With optB86b-vdW, we obtain for Zr2CoSi2 in C2/m (+1.6% uniaxial strain along [010], other dimensions held) a calculated E$_{gap}$ of 0.0 eV.
Calculations on Al3 B1 N2 P2 in P$\bar{4}$m2, no. 115 with DFT (PBEsol) yield a calculated E$_{gap}$ of 0.2 eV.
Calculations on Al2 Pd1 Ru1 in Fm$\bar{3}$m, no. 225 with DFT (PBEsol) yield a calculated E$_{gap}$ of 0.0 eV.
With r²SCAN+D3(BJ), we obtain for Al3 As1 Sb2 in P3m1, no. 156 (-2.4% biaxial strain in the (0001) plane) a calculated E$_{gap}$ of 1.0 eV.
Calculations on B2 Ba1 Pt3 in P6/mmm, no. 191 with hybrid DFT (HSE06) yield a calculated E$_{gap}$ of 0.0 eV.
Calculations on Gd1 O4 Sr1 in Cm, no. 8 with LDA+U (remark: doubtful: the cells may be in different spin or electronic states, so their differences needn't come from the stated change) yield a calculated E$_{gap}$ of 0.0 eV.
With r²SCAN+D4, we obtain for Ga1 Hg1 S1 Se1 in R3m, no. 160 a calculated E$_{gap}$ of 0.0 eV.
Calculations on V3Mo2 in I4/mmm with DFT-LDA yield a calculated E$_{gap}$ of 0.0 eV.
With hybrid DFT (HSE06), we obtain for Ca2 Hg1 O6 Zn3 in P3m1, no. 156 a calculated E$_{gap}$ of 1.3 eV.
Calculations on Y3GaSe2 in Immm (-1% biaxial strain in the (001) plane) with hybrid DFT (HSE06) yield a calculated E$_{gap}$ of 0.0 eV.
Calculations on Al4 As2 N1 P1 in I$\bar{4}$, no. 82 with hybrid DFT (HSE06) yield a calculated E$_{gap}$ of 1.6 eV.
With hybrid DFT (HSE06), we obtain for ZrMoZn6 in P4/mmm a calculated E$_{gap}$ of 0.0 eV.
With HSEsol+SOC, we obtain for S2 Se4 Ti3 in P3m1, no. 156 a calculated E$_{gap}$ of 0.0 eV.
Calculations on Ge1 O6 Zr2 in Cm, no. 8 with BLYP yield a calculated E$_{gap}$ of 2.7 eV.
Calculations on Ga1 Sc1 Se3 Te1 Zn1 in P1, no. 1 with PBEsol+U yield a calculated E$_{gap}$ of 1.5 eV.
With DFT-LDA, we obtain for Hg1 Mg3 O4 in P$\bar{6}$m2, no. 187 (remark: doubtful: the gap is so narrow that the bands may be crossed or inverted) a calculated E$_{gap}$ of 0.0 eV.
With DFT (r2SCAN), we obtain for Ir2 Ni1 Ti3 Zn3 in P$\bar{6}$2m, no. 189 a calculated E$_{gap}$ of 0.0 eV.
With DD-RSH-CAM, we obtain for hexagonal zinc sulfide (+2.25% shear strain between [0001] and [1-100]) a calculated E$_{gap}$ of 4.1 eV. In experiments on unstrained ZnS (2H, P63mc), the band gap is 3.91 eV (2 K, gap at Gamma).
With PBEsol+DMFT, we obtain for LaMnRuP2 in I-4m2 a calculated E$_{gap}$ of 0.0 eV.
Calculations on Al1 B3 N4 in P$\bar{4}$m2, no. 115 (+3.6% biaxial strain in the (001) plane) with DFT-LDA yield a calculated E$_{gap}$ of 3.0 eV.
Calculations on Sn2Mn2S3Te in Pm with HSEsol yield a calculated E$_{gap}$ of 1.3 eV.
Calculations on F7 K1 Sc2 in Cmmm, no. 65 with DD-r²SCANH+SOC yield a calculated E$_{gap}$ of 12.0 eV.
Calculations on Rh1 Sn2 in Fm$\bar{3}$m, no. 225 (+1% biaxial strain in the (001) plane) with DFT (r2SCAN) yield a calculated E$_{gap}$ of 0.0 eV. Experiment gives unstrained Rh1 Sn2 (C16, I4/mcm) a band gap of 0 eV (a metal, no gap).
Calculations on Li1 Na2 Sb1 in F$\bar{4}$3m, no. 216 with evGW0@r²SCAN yield a calculated E$_{gap}$ of 1.7 eV.